DFT results

ordered W1.5Mo0.5S3O [Cm, #8] by DFT (r2SCAN) (remark: doubtful: it includes the strain energy of another functional's geometry) → formation energy per atom -1.2 eV atom⁻¹
TiWC2 [R-3m, #166] by PET-OMat-S (machine-learned potential) → formation energy per atom -0.4 eV atom⁻¹
Ti3Co2NiSi3 [Amm2, #38] by DFT-PBE (remark: doubtful: it includes the strain energy of another functional's geometry) → formation energy per atom -0.8 eV atom⁻¹
ordered Sn0.625Si0.375 [P-43m, #215] by SevenNet-l3i5 (machine-learned potential) → formation energy per atom 0.1 eV atom⁻¹
Y2Ge2O7 [C2/m, #12] by DFT-PBEsol → formation energy per atom -2.7 eV atom⁻¹
ScNbS2Se2 [C2/m, #12] by DFT (LDA) (remark: doubtful: it includes the strain energy of another functional's geometry) → formation energy per atom -1.2 eV atom⁻¹
ScAlO3 [R-3, #148] by DFT-PBEsol (remark: doubtful: it includes the strain energy of another functional's geometry) → formation energy per atom -3.3 eV atom⁻¹
ordered Hf0.75Zr0.25Mn2 [P3m1, #156] by DFT-PBEsol → formation energy per atom -0.3 eV atom⁻¹